First-principles data

formula	symmetry	theory	remark	result
monoclinic Cu₄LaO₈Sc₂Y	C2/m, no. 12	MACE-MPA-0 (machine-learned potential)	-	isotropic shear modulus μ (Hill approximation) 34.46 GPa; isotropic Young's modulus in the Voigt–Reuss–Hill (VRH) scheme 94.09 GPa; maximum zone-centre phonon frequency ω_max of the modelled cell 708.6 cm-1; ΔE_mix vs. P3̄m1 YScCu₂O₄ and P3̄m1 LaScCu₂O₄ 0.269 meV per atom; Poisson's ratio (Hill) 0.365; longitudinal wave velocity of the polycrystalline aggregate 5.820 km s⁻¹
tetragonal intermetallic PdNi₇	P4/mmm, no. 123	PET-OMat-S (machine-learned potential)	-	isotropic shear modulus μ (Hill approximation) 84.91 GPa; isotropic Young's modulus in the Voigt–Reuss–Hill (VRH) scheme 222.7 GPa; C11 326.2 GPa; C12 103.2 GPa; C13 165.6 GPa; C33 252.0 GPa
Rb2BaCd2S4	C2/m	PET-MAD-S 1.6 (machine-learned potential)	-	isotropic shear modulus μ (Hill approximation) 9.35 GPa; isotropic Young's modulus in the Voigt–Reuss–Hill (VRH) scheme 23.66 GPa; maximum zone-centre phonon frequency ω_max of the modelled cell 286.2 cm-1; Poisson's ratio (Hill) 0.265; longitudinal wave velocity of the polycrystalline aggregate 2.733 km s⁻¹; aggregate shear-wave velocity VS 1.545 km s⁻¹
tetragonal intermetallic Ta₄WCr	P4/mmm, no. 123	SevenNet-l3i5 (machine-learned potential)	-	isotropic shear modulus μ (Hill approximation) 36.76 GPa; isotropic Young's modulus in the Voigt–Reuss–Hill (VRH) scheme 104.3 GPa; C11 276.2 GPa; C12 183.2 GPa; C13 185.9 GPa; C33 265.8 GPa
orthorhombic tungsten molybdenum carbide (W₃MoC₄)	Imm2, no. 44	PET-OMat-S (machine-learned potential)	-	isotropic shear modulus μ (Hill approximation) 255.2 GPa; isotropic Young's modulus in the Voigt–Reuss–Hill (VRH) scheme 621.8 GPa; Poisson's ratio (Hill) 0.218; longitudinal wave velocity of the polycrystalline aggregate 7.190 km s⁻¹; aggregate shear-wave velocity VS 4.315 km s⁻¹; Debye temperature (elastic) 648.3 K
tetragonal intermetallic Fe₃Pt₂Ni₇	P4̄m2, no. 115	EAM (force field)	-	isotropic shear modulus μ (Hill approximation) 61.13 GPa; isotropic Young's modulus in the Voigt–Reuss–Hill (VRH) scheme 164.7 GPa; C11 218.5 GPa; C12 158.9 GPa; C13 161.4 GPa; C33 211.3 GPa
rhombohedral Al₅As₃Sb₂	R3m, no. 160	PET-MAD-S 1.6 (machine-learned potential)	-	isotropic shear modulus μ (Hill approximation) 33.59 GPa; isotropic Young's modulus in the Voigt–Reuss–Hill (VRH) scheme 84.80 GPa; C11 107.6 GPa; C12 36.65 GPa; C13 30.80 GPa; C33 123.4 GPa
cubic intermetallic LiNbCoAl	F4̄3m, no. 216	HSE	-	isotropic shear modulus μ (Hill approximation) 106.1 GPa; isotropic Young's modulus in the Voigt–Reuss–Hill (VRH) scheme 261.4 GPa; C11 284.0 GPa; C12 101.2 GPa; C44 117.2 GPa; Poisson's ratio (Hill) 0.231
tetragonal intermetallic Cu₄Rh₂Ti₅Al	I4mm, no. 107	MACE-MPA-0 (machine-learned potential)	-	isotropic shear modulus μ (Hill approximation) 37.10 GPa; isotropic Young's modulus in the Voigt–Reuss–Hill (VRH) scheme 102.3 GPa; maximum zone-centre phonon frequency ω_max of the modelled cell 284.6 cm-1; Poisson's ratio (Hill) 0.379; longitudinal wave velocity of the polycrystalline aggregate 5.226 km s⁻¹; aggregate shear-wave velocity VS 2.310 km s⁻¹
tetragonal intermetallic Hf₅Fe₄Zn	P4/mmm, no. 123	PET-OMat-S (machine-learned potential)	-	isotropic shear modulus μ (Hill approximation) 68.68 GPa; isotropic Young's modulus in the Voigt–Reuss–Hill (VRH) scheme 177.8 GPa; C11 264.3 GPa; C12 84.83 GPa; C13 93.23 GPa; C33 226.5 GPa
monoclinic indium gallium sulfide (InGaS₂)	C2/c, no. 15	WC	-	isotropic shear modulus μ (Hill approximation) 11.85 GPa; isotropic Young's modulus in the Voigt–Reuss–Hill (VRH) scheme 30.68 GPa; Poisson's ratio (Hill) 0.295; longitudinal wave velocity of the polycrystalline aggregate 3.015 km s⁻¹; aggregate shear-wave velocity VS 1.626 km s⁻¹
rhombohedral iron copper oxide (FeCuO₃)	R3̄, no. 148	GGA-PBEsol	not the ground state	isotropic shear modulus μ (Hill approximation) 39.92 GPa; isotropic Young's modulus in the Voigt–Reuss–Hill (VRH) scheme 111.9 GPa; C11 321.5 GPa; C12 164.5 GPa; C13 134.7 GPa; C33 232.3 GPa
tetragonal zirconium nitride (Zr₄N₃)	I4/mmm, no. 139	PET-OMat-S (machine-learned potential)	-	isotropic shear modulus μ (Hill approximation) 109.8 GPa; isotropic Young's modulus in the Voigt–Reuss–Hill (VRH) scheme 277.3 GPa; C11 381.4 GPa; C12 109.0 GPa; C13 109.3 GPa; C33 338.2 GPa
hexagonal BiPSc₂	P6₃/mmc, no. 194	PET-OMat-S (machine-learned potential)	-	isotropic shear modulus μ (Hill approximation) 30.50 GPa; isotropic Young's modulus in the Voigt–Reuss–Hill (VRH) scheme 80.33 GPa; C11 96.68 GPa; C12 62.53 GPa; C13 52.92 GPa; C33 131.2 GPa
ScPdCu3Ni	R3m	PET-OMat-S (machine-learned potential)	-	isotropic shear modulus μ (Hill approximation) 56.91 GPa; isotropic Young's modulus in the Voigt–Reuss–Hill (VRH) scheme 150.5 GPa; maximum zone-centre phonon frequency ω_max of the modelled cell 343.4 cm-1; ΔE_mix vs. F4̄3m ScPdNi₄ and F4̄3m ScPdCu₄ -18.45 meV per atom; Poisson's ratio (Hill) 0.323; longitudinal wave velocity of the polycrystalline aggregate 5.146 km s⁻¹
monoclinic Br₂Cl₂H₂LiRb	C2, no. 5	r²SCAN	-	isotropic shear modulus μ (Hill approximation) 6.30 GPa; isotropic Young's modulus in the Voigt–Reuss–Hill (VRH) scheme 16.22 GPa; maximum zone-centre phonon frequency ω_max of the modelled cell 1472 cm-1; ΔE_mix vs. I222 RbLiH₂Cl₄ and I222 RbLiH₂Br₄ -4.748 meV per atom; Poisson's ratio (Hill) 0.287; longitudinal wave velocity of the polycrystalline aggregate 2.811 km s⁻¹
monoclinic In₄MgMnS₅Se₃	Cm, no. 8	PET-OMat-S (machine-learned potential)	-	isotropic shear modulus μ (Hill approximation) 20.96 GPa; isotropic Young's modulus in the Voigt–Reuss–Hill (VRH) scheme 56.02 GPa; maximum zone-centre phonon frequency ω_max of the modelled cell 325.6 cm-1; ΔE_mix vs. R3m MgMnIn₄S₈ and R3m MgMnIn₄Se₈ 12.38 meV per atom; Poisson's ratio (Hill) 0.336; longitudinal wave velocity of the polycrystalline aggregate 4.300 km s⁻¹
Eu2ZnCu3Ga4	Cm	PET-OMat-S (machine-learned potential)	-	isotropic shear modulus μ (Hill approximation) 26.14 GPa; isotropic Young's modulus in the Voigt–Reuss–Hill (VRH) scheme 69.24 GPa; maximum zone-centre phonon frequency ω_max of the modelled cell 229.2 cm-1; ΔE_mix vs. P4/nmm EuCu₂Ga₂ and P4/nmm EuZn₂Ga₂ 1.401 meV per atom; Poisson's ratio (Hill) 0.324; longitudinal wave velocity of the polycrystalline aggregate 3.678 km s⁻¹
Sc4HfN4	I4/m	PET-OMat-S (machine-learned potential)	-	isotropic shear modulus μ (Hill approximation) 118.8 GPa; isotropic Young's modulus in the Voigt–Reuss–Hill (VRH) scheme 286.7 GPa; C11 323.1 GPa; C12 71.12 GPa; C13 95.31 GPa; C33 296.7 GPa
monoclinic intermetallic Ag₈Sn₃	C2/m, no. 12	PET-MAD-S 1.6 (machine-learned potential)	-	isotropic shear modulus μ (Hill approximation) 14.87 GPa; isotropic Young's modulus in the Voigt–Reuss–Hill (VRH) scheme 41.79 GPa; Poisson's ratio (Hill) 0.405; longitudinal wave velocity of the polycrystalline aggregate 3.115 km s⁻¹; aggregate shear-wave velocity VS 1.245 km s⁻¹; Debye temperature (elastic) 156.9 K
tetragonal intermetallic MgIrSn	P4/nmm, no. 129	MACE-MPA-0 (machine-learned potential)	-	isotropic shear modulus μ (Hill approximation) 26.00 GPa; isotropic Young's modulus in the Voigt–Reuss–Hill (VRH) scheme 70.41 GPa; C11 130.1 GPa; C12 28.11 GPa; C13 62.29 GPa; C33 184.9 GPa
orthorhombic hafnium zirconium palladium germanide (HfZrPd₂Ge₂)	Pmn2₁, no. 31	GGA-PBEsol	-	isotropic shear modulus μ (Hill approximation) 85.48 GPa; isotropic Young's modulus in the Voigt–Reuss–Hill (VRH) scheme 219.6 GPa; maximum zone-centre phonon frequency ω_max of the modelled cell 256.6 cm-1; ΔE_mix vs. Pnma ZrPdGe and Pnma HfPdGe -0.139 meV per atom; Poisson's ratio (Hill) 0.284; longitudinal wave velocity of the polycrystalline aggregate 5.204 km s⁻¹
rhombohedral yttrium indium sulfide (YInS₂)	R3m, no. 160	GGA-PBEsol	-	isotropic shear modulus μ (Hill approximation) 22.30 GPa; isotropic Young's modulus in the Voigt–Reuss–Hill (VRH) scheme 57.55 GPa; C11 77.45 GPa; C12 26.53 GPa; C13 28.69 GPa; C33 90.74 GPa
cubic Cu₆Li₂Te₈TiZr	F4̄3m, no. 216	PET-MAD-S 1.6 (machine-learned potential)	-	isotropic shear modulus μ (Hill approximation) 13.00 GPa; isotropic Young's modulus in the Voigt–Reuss–Hill (VRH) scheme 35.09 GPa; maximum zone-centre phonon frequency ω_max of the modelled cell 348.4 cm-1; ΔE_mix vs. P4̄3m LiCu₃TiTe₄ and P4̄3m LiCu₃ZrTe₄ 0.402 meV per atom; Poisson's ratio (Hill) 0.350; longitudinal wave velocity of the polycrystalline aggregate 3.176 km s⁻¹
orthorhombic intermetallic Fe₃PtNi₂	Pmma, no. 51	MACE-MPA-0 (machine-learned potential)	-	isotropic shear modulus μ (Hill approximation) 79.41 GPa; isotropic Young's modulus in the Voigt–Reuss–Hill (VRH) scheme 208.4 GPa; Poisson's ratio (Hill) 0.312; longitudinal wave velocity of the polycrystalline aggregate 5.197 km s⁻¹; aggregate shear-wave velocity VS 2.717 km s⁻¹; Debye temperature (elastic) 391.5 K
orthorhombic intermetallic Nb₅Ru₆Pt	Immm, no. 71	SevenNet-0 (machine-learned potential)	-	isotropic shear modulus μ (Hill approximation) 26.91 GPa; isotropic Young's modulus in the Voigt–Reuss–Hill (VRH) scheme 77.52 GPa; Poisson's ratio (Hill) 0.440; longitudinal wave velocity of the polycrystalline aggregate 4.793 km s⁻¹; aggregate shear-wave velocity VS 1.564 km s⁻¹; Debye temperature (elastic) 210.7 K
tetragonal AgGaInNaTe₄	I4̄, no. 82	PET-OMat-S+D3(BJ) (machine-learned potential)	-	isotropic shear modulus μ (Hill approximation) 5.13 GPa; isotropic Young's modulus in the Voigt–Reuss–Hill (VRH) scheme 14.66 GPa; maximum zone-centre phonon frequency ω_max of the modelled cell 212.4 cm-1; ΔE_mix vs. I4̄2m NaAgIn₂Te₄ and I4̄2m NaAgGa₂Te₄ -1.094 meV per atom; Poisson's ratio (Hill) 0.428; longitudinal wave velocity of the polycrystalline aggregate 2.831 km s⁻¹
orthorhombic intermetallic Ir₆Rh₆Ti₃Al	Fmm2, no. 42	PET-OMAD-S (machine-learned potential)	-	isotropic shear modulus μ (Hill approximation) 145.8 GPa; isotropic Young's modulus in the Voigt–Reuss–Hill (VRH) scheme 370.1 GPa; maximum zone-centre phonon frequency ω_max of the modelled cell 289.5 cm-1; ΔE_mix vs. Pmmm Ir₃Rh₃Al₂ and Pmmm Ir₃Rh₃Ti₂ -6.347 meV per atom; Poisson's ratio (Hill) 0.269; longitudinal wave velocity of the polycrystalline aggregate 5.627 km s⁻¹
tetragonal Al₂AsSb	I4̄2d, no. 122	optB86b-vdW	-	isotropic shear modulus μ (Hill approximation) 33.36 GPa; isotropic Young's modulus in the Voigt–Reuss–Hill (VRH) scheme 84.41 GPa; C11 90.52 GPa; C12 44.54 GPa
Mg5STe4	I-4m2	PET-MAD-S 1.6+D3(BJ) (machine-learned potential)	-	isotropic shear modulus μ (Hill approximation) 14.09 GPa; isotropic Young's modulus in the Voigt–Reuss–Hill (VRH) scheme 37.78 GPa; C11 62.85 GPa; C12 21.93 GPa; C13 34.19 GPa; C33 49.52 GPa
trigonal Br₆KNaTe	P312, no. 149	PET-OMat-S (machine-learned potential)	-	isotropic shear modulus μ (Hill approximation) 3.29 GPa; isotropic Young's modulus in the Voigt–Reuss–Hill (VRH) scheme 8.75 GPa; C11 16.08 GPa; C12 8.74 GPa; C13 5.86 GPa; C33 8.90 GPa
orthorhombic Cd₂S₂SeZn	Cmc2₁, no. 36	MACE-MPA-0 (machine-learned potential)	-	isotropic shear modulus μ (Hill approximation) 18.45 GPa; isotropic Young's modulus in the Voigt–Reuss–Hill (VRH) scheme 49.48 GPa; Poisson's ratio (Hill) 0.341; longitudinal wave velocity of the polycrystalline aggregate 4.019 km s⁻¹; aggregate shear-wave velocity VS 1.974 km s⁻¹; Debye temperature (elastic) 224.7 K